Computed values

[DFT-LDA] Ru5Ir [R32], Co substituting for Ir, 1 in 4: density of states within about 0.4 eV of the Fermi level = 0.878 states/eV per atom
[rVV10] silicon phosphide [C2/m], two-dimensional (2D) nanosheet, 3L: cleavage energy = 0.39 J/m²
[DFT (PBEsol)] RuNiSi₂ (ruthenium nickel silicide) [P2₁]: volume = 12.0 Å³ per atom
[r2SCAN meta-GGA] lithium bismuthate [R-3], neutral point defect V_Bi, 40-atom host supercell: net spin moment of the cell = 5 μB, largest spin moment on one atom = 0.748 μB
[r2SCAN meta-GGA] TiNiGe (titanium nickel germanide) [Pnma], (010) slab, 7.5-Å-thick slab: mean distance to the nearest neighbour = 2.380 Å, distance between the film's outermost nuclei = 6.055 Å, shortest distance between two atoms = 2.311 Å
[DFT (PBE)] Sc₂ZnGeO₆ [R3]: lattice constant a = 5.245 Å, lattice constant c = 14.55 Å
[PET-MAD-S 1.6 (machine-learned potential)] wurtzite aluminum phosphide [P6₃mc], (10-10) slab, 10.1-Å-thick slab: surface energy = 0.89 J/m²
[DFT (PBE)] CdMnSeTe [R3m], (11-20) slab, 4.4-Å-thick slab (remark: not the ground state): electron affinity = 3.81 eV
[WC] Rh-Al compound Rh₃Al [P6₃/mmc], neutral point defect Al_Rh, 24-atom supercell, Rh-rich conditions (remark: doubtful: it includes the strain energy of another functional's geometry): defect formation energy = 0.66 eV
[PBEsol+D3(BJ)] InAl₂As₃ (indium aluminum arsenide) [Imm2], (010) slab, 6.2-Å-thick slab: ionization potential = 5.21 eV
[DFT (PBEsol)] Ga₂NAs [R3m], (11-20) slab, 7.2-Å-thick slab: mean distance to the nearest neighbour = 2.041 Å, distance between the film's outermost nuclei = 6.621 Å, shortest distance between two atoms = 1.884 Å
[r2SCAN meta-GGA] hafnium nitride [P6₃/mmc], (10-10) slab, 8.1-Å-thick slab: work function = 3.97 eV [experiment: HfN (Fm-3m): work function = 3.7 eV]